fluorinated m-ZrO2(-111) (18.0 F/nm²) with adsorbed NH3, coverage 0.75 per nm², intact
functional: RPA@PBEsol//r2SCAN+rVV10
remark: not checked against measurements; the surface is metastable, as it has a lower form; a bond of the surface opens
adsorption energy (negative if bound): -1.31 eV

thermal-mode ALD of NiSi2, step 1 Ni(CO)4, step 2 SiH4, step 3 H2, on the Si-terminated NiSi2(111) growth surface, doses: 10 Pa for 2 s then 100 Pa for 10 s then 100 Pa for 10 s, with 5 s purges
functional: a mean-field microkinetic model on rev-vdW-DF2 (worse than guessing on published processes)
remark: this model missed its lab check; growth from the precursor alone may be false; the model has no sink for the precursor's carbon, so any that stays limits growth; saturation is unsure, as dense layers rebuild the surface; self-limited growth, off the film's composition
net Ni growth per cycle (200 °C): 0.33 atoms/nm²
net Si growth per cycle (200 °C): 0.12 atoms/nm²